Co3La6Zn (space group P2_1/m, no. 11) by r²SCAN → formation energy 0.0 eV/atom
Cl8FPu2 (space group P-1, no. 2) by HSE → calculated band gap 1.9 eV
Au6BiPd5 (space group Immm, no. 71) by r²SCAN → calculated band gap with spin-orbit coupling 0.00 eV
caesium tetraiodomercurate (space group P2_1/m, no. 11) by r2SCAN+rVV10 → elastic constant (C11) 18.0 GPa, elastic constant (C12) 5.3 GPa, elastic constant (C13) 7.7 GPa, elastic constant (C22) 19.7 GPa, elastic constant (C23) 5.8 GPa, elastic constant (C33) 22.9 GPa
CaS8Ta4 (space group P6_3/mmc, no. 194) by r²SCAN → mean Bader charge (Ca) 1.55 e, mean Bader charge (Ta) 1.75 e, mean Bader charge (S) -1.07 e
C12H18O5 (space group Pc, no. 7) by r2SCAN+rVV10 shifted to the HSE06 gap → refractive index at 589 nm (along b) 1.58, refractive index at 589 nm (at 16° from a) 1.59, refractive index at 589 nm (at 23° from c) 1.67
Au4Sc2SnZn (space group R-3m, no. 166) by r²SCAN → colour CIELAB (L*) 81, colour CIELAB (a*) 3, colour CIELAB (b*) 9, colour CIELAB (C*) 9
Ag2CoF6Pd (space group P-1, no. 2) by r2SCAN+U shifted to the HSE06 gap → onset of direct absorption at 1 per μm 2.97 eV, calculated onset above band gap 0.10 eV, onset of direct absorption at 10 per μm 3.17 eV, direct absorption at 589 nm 0.00 per μm, efficiency of an ideal solar cell 0.5 μm thick by direct absorption 4.9 %